| Crystal | Symmetry | System | Theory | Remark | Result | experimental value |
|---|---|---|---|---|---|---|
| ZrS2 | R-3m | -1% biaxial strain in the (0001) plane | r2SCAN+D3(BJ) | - | unit-cell parameter a 3.636 Å; length of lattice vector c 35.56 Å; calculated density 3.801 g cm⁻³; average nearest-neighbor distance 2.555 Å; minimum first-shell distance around Zr 2.555 Å; d<sub>max</sub> from Zr to its first coordination shell 2.555 Å | unstrained ZrS2 (C6 (CdI2 type), P-3m1): density = 3.87 g/cm³ (298 K) |
| CdSnZn<sub>2</sub>Te<sub>4</sub> | I-4 | - | HSE06 | doubtful: it includes the strain energy of another functional's geometry | formation enthalpy -0.41 eV/atom | - |
| HfSn2PtS8 | C2/m | +3% biaxial strain in the (100) plane | r2SCAN | - | atomic volume 23.5 Å^3/atom | - |
| Cs<sub>3</sub>RbAu<sub>2</sub>HCl | Pm | - | HSE06 | - | average distance d<sub>avg</sub> from Cs to the 6 nearest atoms 3.547 Å; average distance d<sub>avg</sub> from Rb to the 6 nearest atoms 3.472 Å | - |
| InSb3SeTe5 | R3m | - | rVV10 | - | lowest zone-center optical phonon frequency (negative if imaginary) 19.01 cm⁻¹ | - |
| LiLuAg | P-62m | - | r2SCAN+SOC | - | formation enthalpy -0.16 eV/atom | - |
| InAlB<sub>2</sub>As<sub>4</sub> | Pmm2 | - | AFQMC | - | atomisation energy per atom 3.778 eV/atom | - |
| Pb<sub>3</sub>SnTe<sub>4</sub> | R-3m | - | MACE-MPA-0 (machine-learned potential) | - | elastic stiffness c44 30.83 GPa; ν<sub>VRH</sub> 0.272; longitudinal acoustic velocity (polycrystalline average) 2.948 km s⁻¹; polycrystalline shear wave velocity 1.649 km s⁻¹; Debye temperature derived from elastic moduli 167.4 K | - |
| Rh<sub>2</sub>CuIn<sub>3</sub> | Cmmm | - | r2SCAN-L | - | formation enthalpy -0.27 eV/atom | - |
| LaOsSi<sub>3</sub> | I4mm | - | PBEsol | - | lowest zone-center optical phonon frequency (negative if imaginary) 121.5 cm⁻¹ | - |
| InAl4AsSb4 | R3m | on the lattice of InGa4AsSb4 | PBEsol | - | lowest zone-center optical phonon frequency (negative if imaginary) 29.23 cm⁻¹ | - |
| Ta<sub>5</sub>Pt | C2/m | - | EAM (force field) | - | atomic volume 17.8 Å^3/atom | - |
| CuTaSn | P6<sub>3</sub>/mmc | - | WC | - | average DOS within approximately ±0.2 eV of the Fermi level 0.823 states/eV per atom | - |
| ZrO | P4/nmm | - | HSE06 | - | average DOS within approximately ±0.2 eV of the Fermi level 0.223 states/eV per atom; avg. Fermi velocity v<sub>F</sub> 4.779 10⁵ m/s | - |
| InP<sub>2</sub>O<sub>4</sub>Br | P4/mmm | - | PBEsol | - | atomic volume 12.7 Å^3/atom | - |
| Sb<sub>2</sub>InGaS<sub>6</sub> | R3 | - | PBEsol | doubtful | total (electronic + ionic) dielectric constant 36.7 | - |